Calculated properties

r2SCAN predicts that LaThH4 (P4/mmm, tetragonal) has an elastic shear modulus of 37 GPa and an elastic modulus of 96 GPa.